{"formula": "Ca3MnP3", "sg": "Imm2", "xc": "r²SCAN + spin-orbit coupling", "magnetocrystalline anisotropy energy per unit volume [MJ/m³]": 0.041, "magnetic anisotropy energy (MAE) [meV per magnetic atom]": 0.041, "μ₀H_a [T]": 0.36}
{"formula": "(O2)RhF5", "sg": "C2/m", "xc": "r²SCAN+rVV10", "E above hull [meV/atom]": 49, "E_coh per atom [eV atom⁻¹]": 3.13, "total density of states (TDOS) at EF [per eV per atom]": 0.74, "bare linear specific-heat coefficient γb [mJ/(mol K²)]": 13.92, "crystallographic density Dx [g/cc]": 3.55}
{"formula": "CaFe2Ge3", "sg": "Cmcm", "xc": "r²SCAN + spin-orbit coupling", "magnetocrystalline anisotropy energy per unit volume [MJ/m³]": 0.017, "magnetic anisotropy energy (MAE) [meV per magnetic atom]": 0.0054}
{"formula": "Hf3O3N2", "sg": "Cmcm", "case": "O on the N site, at the chemical potential limit most favorable to the defect", "xc": "r²SCAN with HSE06 band edges", "remark": "further charges may be stable", "defect formation enthalpy with the Fermi energy at midgap [eV]": -0.24}
{"formula": "bcc Cr(100) deposited on monoclinic B4C(010)", "xc": "r²SCAN+rVV10", "remark": "this method failed a lab check: work of separation", "interfacial work of separation [J/m2]": 3.15}
{"formula": "NaPO3NH3", "sg": "P63", "xc": "r2SCAN", "root-mean-square displacement of sodium along the c axis at 298 K [Å]": 0.107, "root-mean-square displacement of sodium perpendicular to the c axis at 298 K [Å]": 0.115, "root-mean-square displacement of phosphorus along the c axis at 298 K [Å]": 0.095, "root-mean-square displacement of phosphorus perpendicular to the c axis at 298 K [Å]": 0.079, "root-mean-square displacement of oxygen along the c axis at 298 K [Å]": 0.118, "root-mean-square displacement of oxygen perpendicular to the c axis at 298 K [Å]": 0.101}
{"formula": "Sc6AgC4", "sg": "Cmcm", "xc": "r2SCAN", "nearest-neighbour Sc–C distance [Å]": 2.18, "nearest-neighbour Sc–Ag distance [Å]": 2.85}
{"formula": "Ni14RhCu", "sg": "Amm2", "xc": "r²SCAN + spin-orbit coupling", "orbital magnetic moment of rhodium with spins along the b axis [Bohr magnetons]": 0.037, "orbital moment per Rh atom (M ∥ c) [Bohr magnetons]": 0.045}